PbCo7B16O32 (space group C2, no. 5) by r²SCAN+U → compression modulus 151 GPa
YCoOs (space group Imma, no. 74) by r2SCAN → net magnetic moment μ 0.0 Bohr magnetons per atom
PdGeS (space group Pca21, no. 29) by r2SCAN → ΔHf -0.5 eV atom⁻¹
Ca4N2S (space group I41/amd) by HSE06 → calculated band gap 2.1 eV